Crystal	Symmetry	Case	Method	Remark	Result
AgAsO3	R-3	-	DFT (r2SCAN)	-	magnetic moment 0.00 μB/atom
tetragonal Na2CrO4	No. 82	-	DFT (r2SCAN)	-	magnetic moment 0.00 μB/atom
SrCd2I6	R-3m	-	HSE06+D3	-	volume 36.7 Å³/atom
cubic FeCoAl2	No. 225	nonmagnetic calculation	DFT (r2SCAN)	-	formation energy -0.33 eV/atom
tetragonal Mn2CrO6	No. 136	-	DFT-PBE	-	density 5.04 g/cm³; energy above competing phases 8 meV/atom; cohesive energy 5.15 eV/atom; states at Fermi level 0.16 per eV per atom
tetragonal VReTcP	No. 82	-	DFT (r2SCAN)	-	bulk modulus 288 GPa
LiCdAlF6	P312	-	r2SCAN+rVV10	-	density 3.87 g/cm³; cohesive energy 4.49 eV/atom
hexagonal CuVI3	No. 176	-	DFT (r2SCAN)	-	largest atomic moment 2.63 μB; magnetisation 0.00 T; lead of parallel spins over the best other order -63 meV per magnetic atom
orthorhombic UOsAl	No. 63	-	DFT (r2SCAN)	-	formation energy -0.40 eV/atom
B2 CoAl	-	-	DFT-PBE	-	volume 11.6 Å³/atom
monoclinic LiDy4CoO8	No. 12	-	r2SCAN+U	-	volume 11.3 Å³/atom
hcp Zn	P63/mmc	-	DFT (r2SCAN)	-	magnetic moment 0.00 μB/atom
trigonal BaSc2ZrTe6	No. 149	-	hybrid DFT (HSE06)	-	calculated least direct gap 1.38 eV
half-Heusler FeTiTe	-	-	r2SCAN+rVV10	-	density 7.77 g/cm³; energy above competing phases 130 meV/atom; cohesive energy 4.55 eV/atom
triclinic FeGaCl3	No. 2	-	r2SCAN+U+rVV10	-	largest atomic moment 3.56 μB; magnetisation 0.00 T; lead of parallel spins over the best other order -49.6 meV per magnetic atom
orthorhombic Y12Ni5Pd2	No. 44	-	DFT (r2SCAN)	-	largest atomic moment 0.10 μB; magnetisation 0.09 T; size of the spin polarisation at Fermi level 4 %; lead of parallel spins over the best other order 4.2 meV per magnetic atom
monoclinic K3SrGaSn3	No. 9	-	DFT (r2SCAN)	-	calculated band gap 0.77 eV
tetragonal Al2CrSe4	No. 87	-	DFT (r2SCAN)	the magnetic order is undecided	largest atomic moment 3.61 μB; magnetisation 0.26 T; lead of parallel spins over the best other order 0.0 meV per magnetic atom
rhombohedral RbReF6	No. 166	-	DFT (r2SCAN)	-	density 4.84 g/cm³; energy above competing phases -49 meV/atom; cohesive energy 4.34 eV/atom
Mg2MnAl2N5	C2	-	r2SCAN+rVV10	-	formation energy -1.04 eV/atom
orthorhombic K3MnS4	No. 42	-	DFT-PBE	-	density 2.17 g/cm³; energy above competing phases 17 meV/atom; cohesive energy 3.26 eV/atom
MnOF2	P6/mmm	-	r2SCAN+U	-	largest atomic moment 2.86 μB; magnetisation 0.61 T; size of the spin polarisation at Fermi level 100 %; lead of parallel spins over the best other order 47 meV per magnetic atom
orthorhombic KHf2Se6	No. 71	-	r2SCAN+rVV10	-	calculated band gap 0.00 eV
BaPbCu2O4	I4mm	-	DFT (r2SCAN)	-	density 7.36 g/cm³; energy above competing phases 90 meV/atom; cohesive energy 4.35 eV/atom; states at Fermi level 0.07 per eV per atom